Computed values

compound & space group & theory & result \\
\hline
layered LiNbO2 & - & Boltzmann equation in r2SCAN & coherence fraction κ_C/(κ_P + κ_C) at 300 K from r2SCAN BTE calculations 0.75 %; highest-to-lowest directional ratio of lattice thermal conductivity κ_l at 300 K obtained by solving the BTE with r2SCAN force constants 5.21; r2SCAN phonon thermal conductivity κ_ph in the direction of poorest heat conduction at 300 K 5.34 W m⁻¹ K⁻¹; mean phonon Γ/ω at 300 K (r2SCAN BTE) 1.54 %; BTE-calculated mean phonon thermal conductivity κ_ph at 300 K using the r²SCAN functional 20.33 W m⁻¹ K⁻¹ \\
Cd2SiS4 & I-42m & Boltzmann equation in r2SCAN+rVV10 & coherence fraction κ_C/(κ_P + κ_C) at 300 K from r2SCAN BTE calculations 1.84 %; highest-to-lowest directional ratio of lattice thermal conductivity κ_l at 300 K obtained by solving the BTE with r2SCAN force constants 1.46; r2SCAN BTE phonon thermal conductivity κ_ph in the direction of poorest heat conduction at 300 K 3.29 W m⁻¹ K⁻¹; mean phonon Γ/ω at 300 K (r2SCAN BTE) 1.75 %; BTE-calculated mean phonon thermal conductivity κ_ph at 300 K using the r²SCAN functional 3.79 W m⁻¹ K⁻¹ \\
Ag2InAlO4 & P-3m1 & Boltzmann equation in r2SCAN & coherence fraction κ_C/(κ_P + κ_C) at 300 K from r2SCAN BTE calculations 1.00 %; highest-to-lowest directional ratio of lattice thermal conductivity κ_l at 300 K obtained by solving the BTE with r2SCAN force constants 1.28; r2SCAN BTE phonon thermal conductivity κ_ph in the direction of poorest heat conduction at 300 K 14.15 W m⁻¹ K⁻¹; mean phonon Γ/ω at 300 K (r2SCAN BTE) 1.90 %; lattice thermal conductivity (κ_xx + κ_yy + κ_zz)/3 at 300 K in r2SCAN 15.5 W m⁻¹ K⁻¹ \\
Na4IrO4 & I4/m & Boltzmann equation in r2SCAN & coherence fraction κ_C/(κ_P + κ_C) at 300 K from r2SCAN BTE calculations 5.99 %; r2SCAN average phonon linewidth-to-frequency ratio at 300 K 2.9 % \\